According to r2SCAN+rVV10, cubic V<sub>3</sub>Sn(110) on a hexagonal MgB<sub>2</sub>(10-10) substrate, fit 4 has an ideal work of separation of 6.06 J/m2, a d<sub>min</sub> (film–substrate) of 2.02 Å and a contact potential across the interface of -0.894 eV.

At the r2SCAN+rVV10 level, Ni(111) on Ta2O5(100) (B-type pentoxide structure) (remark: this method failed a lab check: a work of adhesion's change between two substrates) shows an ideal work of separation of 1.32 J/m2, an adhesion energy W<sub>ad</sub> (capped at twice the metal's surface energy) of 1.32 J/m2 and a wetting angle θ of 118 degrees.

According to r2SCAN+rVV10, hexagonal YCuO<sub>2</sub>(10-10) on a rhombohedral NaYS<sub>2</sub>(0001) substrate has an ideal work of separation of 0.388 J/m2, a d<sub>min</sub> (film–substrate) of 2.20 Å and a potential step due to the interface dipole of 1.05 eV.

At the r2SCAN+rVV10 level, bcc Cs(110) on a cubic GaP(110) substrate (remark: this method failed a lab check: work of separation) shows an ideal work of separation of 0.715 J/m2.

At the r2SCAN+rVV10 level, orthorhombic TlF<sub>3</sub>(101) on a cubic SrO(100) substrate shows an ideal work of separation of 1.36 J/m2, a d<sub>min</sub> (film–substrate) of 2.15 Å and a potential step due to the interface dipole of 2.98 eV.

According to r2SCAN+rVV10, I-42d AgAlTe2(101) on P212121 KAs(001) has an ideal work of separation of 0.612 J/m2, a d<sub>min</sub> (film–substrate) of 2.55 Å and a potential step due to the interface dipole of 2.30 eV.

According to r2SCAN+rVV10, Fm-3m MgO(100) on Pnma Ca2Si(100) has an ideal work of separation of 0.507 J/m2, a d<sub>min</sub> (film–substrate) of 2.37 Å and a potential step due to the interface dipole of -0.511 eV.

At the r2SCAN+rVV10 level, rutile CoF<sub>2</sub>(100) on an orthorhombic LaGaO<sub>3</sub>(100) substrate shows an ideal work of separation of 1.90 J/m2, a d<sub>min</sub> (film–substrate) of 1.90 Å and a potential step due to the interface dipole of 1.07 eV.

According to r2SCAN+rVV10, orthorhombic Ca<sub>2</sub>Sn(101) on a rhombohedral KErTe<sub>2</sub>(10-14) substrate has an ideal work of separation of 0.734 J/m2, a d<sub>min</sub> (film–substrate) of 3.03 Å and a potential step due to the interface dipole of -0.126 eV.

According to r2SCAN+rVV10, cubic AlP(100) on a hexagonal ZnO(11-20) substrate has an ideal work of separation of 2.88 J/m2, a d<sub>min</sub> (film–substrate) of 1.79 Å and a potential step due to the interface dipole of 1.72 eV.

At the r2SCAN+rVV10 level, Pnma GeS(001) on Cmc21 BaZnF4(010) shows an ideal work of separation of 0.185 J/m2, a d<sub>min</sub> (film–substrate) of 2.82 Å and a potential step due to the interface dipole of 0.194 eV.

At the r2SCAN+rVV10 level, fcc Al(100) on a tetragonal TlInTe<sub>2</sub>(211) substrate, fit 4 (remark: this method failed a lab check: work of separation) shows an ideal work of separation of 0.628 J/m2.

According to r2SCAN+rVV10, rhombohedral Sb<sub>2</sub>TeSe<sub>2</sub>(0001) on a monoclinic SrAl<sub>4</sub>O<sub>7</sub>(100) substrate has an ideal work of separation of 0.318 J/m2, a d<sub>min</sub> (film–substrate) of 3.08 Å and a potential step due to the interface dipole of 0.0773 eV.

According to r2SCAN+rVV10, 1T'-MoTe<sub>2</sub>(001) on a ferroelectric orthorhombic HfO<sub>2</sub>(110) substrate (remark: this method failed a lab check: work of separation) has an ideal work of separation of 0.501 J/m2.

According to r2SCAN+rVV10, cubic VH<sub>2</sub>(111) on a hexagonal Sc<sub>5</sub>Ge<sub>3</sub>(10-10) substrate, fit 2 has an ideal work of separation of 2.29 J/m2, a d<sub>min</sub> (film–substrate) of 1.98 Å and a contact potential across the interface of -0.0784 eV.

At the r2SCAN+rVV10 level, hexagonal NdGa<sub>2</sub>(10-11) on a tetragonal Cu<sub>2</sub>CdSiTe<sub>4</sub>(110) substrate, fit 2 (remark: this method failed a lab check: work of separation) shows an ideal work of separation of 1.22 J/m2.

According to r2SCAN+rVV10, hexagonal NbSe<sub>2</sub>(0001) on a tetragonal BaTiO<sub>3</sub>(100) substrate (remark: this method failed a lab check: work of separation) has an ideal work of separation of 0.573 J/m2.

At the r2SCAN+rVV10 level, hexagonal C(0001) on a rhombohedral Bi<sub>2</sub>Se<sub>3</sub>(0001) substrate (remark: this method failed a lab check: work of separation) shows an ideal work of separation of 0.323 J/m2.

At the r2SCAN+rVV10 level, Pnma MoO3(100) on Fm-3m HfO2(110) shows an ideal work of separation of 0.775 J/m2, a d<sub>min</sub> (film–substrate) of 2.21 Å and a potential step due to the interface dipole of 1.05 eV.

According to r2SCAN+rVV10, hexagonal CdSe(0001)A on a rhombohedral KErTe<sub>2</sub>(0001) substrate has an ideal work of separation of 0.601 J/m2, a d<sub>min</sub> (film–substrate) of 3.00 Å and a potential step due to the interface dipole of 3.27 eV.

At the r2SCAN+rVV10 level, F-43m GaSb(110) on P21/m ZrSe3(001) shows an ideal work of separation of 0.156 J/m2, a d<sub>min</sub> (film–substrate) of 2.43 Å and a potential step due to the interface dipole of -0.553 eV.

At the r2SCAN+rVV10 level, cubic AuZn(110) on a tetragonal La<sub>2</sub>O<sub>2</sub>Te(103) substrate (remark: this method failed a lab check: work of separation) shows an ideal work of separation of 1.08 J/m2.

According to r2SCAN+rVV10, hexagonal Be(0001) on a fcc Cu(100) substrate, fit 4 has an ideal work of separation of 3.44 J/m2, a d<sub>min</sub> (film–substrate) of 2.14 Å and a contact potential across the interface of 0.847 eV.

According to r2SCAN+rVV10, Fm-3m Au(111) on Fddd TiSi2(111) has an ideal work of separation of 2.12 J/m2, a d<sub>min</sub> (film–substrate) of 2.34 Å and a contact potential across the interface of 0.625 eV.

At the r2SCAN+rVV10 level, Fm-3m AgBr(110) on Fddd Ag2SO4(011) shows an ideal work of separation of 0.908 J/m2, a d<sub>min</sub> (film–substrate) of 2.36 Å and a potential step due to the interface dipole of 0.142 eV.

At the r2SCAN+rVV10 level, hexagonal CdSe(11-20) on a rhombohedral BaGeF<sub>6</sub>(10-10) substrate shows an ideal work of separation of 0.327 J/m2, a d<sub>min</sub> (film–substrate) of 2.53 Å and a potential step due to the interface dipole of 0.232 eV.

According to r2SCAN+rVV10, Pnma MoO3(100) on P-4m2 HgCdTe2(100) [zincblende (110)] has an ideal work of separation of 0.182 J/m2, a d<sub>min</sub> (film–substrate) of 2.91 Å and a potential step due to the interface dipole of 1.12 eV.

At the r2SCAN+rVV10 level, orthorhombic HfTe<sub>5</sub>(010) on a rhombohedral Pt<sub>3</sub>Te<sub>4</sub>(0001) substrate shows an ideal work of separation of 0.255 J/m2, a d<sub>min</sub> (film–substrate) of 3.80 Å and a contact potential across the interface of -0.233 eV.

At the r2SCAN+rVV10 level, P4/mmm NbRu(101) on P-3m1 SrMg2As2(0001), fit 2 (remark: this method failed a lab check: work of separation) shows an ideal work of separation of 1.77 J/m2.

According to r2SCAN+rVV10, P43212 ZnP2(001) on Cmcm CsCuO(100) has an ideal work of separation of 0.698 J/m2, a d<sub>min</sub> (film–substrate) of 1.92 Å and a potential step due to the interface dipole of 1.52 eV.

At the r2SCAN+rVV10 level, I4/mmm Ba2HfS4(001) on Fm-3m SrSe(100) shows an ideal work of separation of 0.422 J/m2, a d<sub>min</sub> (film–substrate) of 3.11 Å and a potential step due to the interface dipole of -0.361 eV.

At the r2SCAN+rVV10 level, AlB2-type YSi<sub>2</sub>(10-11) on a trigonal CaMg<sub>2</sub>As<sub>2</sub>(0001) substrate, fit 2 (remark: this method failed a lab check: work of separation) shows an ideal work of separation of 0.873 J/m2.